Simulation summary

Formula & Symmetry & Functional & Result \\
\hline
C$_{11}$H$_{11}$N$_5$O$_4$ & P$\bar{1}$ & r2SCAN+rVV10 & elastic tensor component C$_{45}$ 3.6 GPa; elastic tensor component C$_{46}$ 3.1 GPa; elastic tensor component C$_{56}$ 1.9 GPa \\
C$_4$H$_5$N$_9$Zn & P2$_1$/c & r2SCAN+rVV10 & elastic tensor component C$_{11}$ 31.5 GPa; elastic tensor component C$_{12}$ 17.8 GPa; elastic tensor component C$_{13}$ 10.7 GPa; elastic tensor component C$_{22}$ 25.8 GPa; elastic tensor component C$_{23}$ 14.0 GPa; elastic tensor component C$_{33}$ 20.6 GPa \\
NaFeGe$_2$O$_6$ & C2/c & r2SCAN+U & elastic tensor component C$_{46}$ 8.9 GPa \\
Ca$_2$YHfSb$_4$ & P2/m & r2SCAN+rVV10 & elastic tensor component C$_{44}$ 43.3 GPa; elastic tensor component C$_{55}$ 41.9 GPa; elastic tensor component C$_{66}$ 30.2 GPa; elastic tensor component C$_{15}$ -19.4 GPa; elastic tensor component C$_{25}$ 20.4 GPa; elastic tensor component C$_{35}$ -0.8 GPa \\